Calculated properties

formula  symmetry  system  theory  remark  result
one excess Bi atom in hydrogenated a-SiN at 20 at.% H  -  charge 0, mean over cells  DFT (r2SCAN)  the glass is a bond-switching model; charge or spin leaves the guest in some cells; an electronic state is unsure  Bader charge of Bi at the highest-energy point of the migration path 0.42 e; total spin magnetic moment at the top of the migration barrier 1 μ_B; nearest-neighbor distance of Bi at the transition state of migration 2.25 Å; host strain energy at the saddle point of the hop 3.35 eV
hexagonal NbB<sub>2</sub>  No. 191  vacancy-assisted Bi migration, on Nb's site, paired with a vacancy of Nb  DFT (r2SCAN)  -  q<sub>Bader</sub>(Bi) at the transition state 1.07 e; magnetic moment of Bi at the transition state 0 μ_B; saddle-point relaxation volume 14.3 Å^3; nearest bismuth-boron distance at the transition state 2.40 Å; nearest bismuth-niobium distance at the transition state 3.00 Å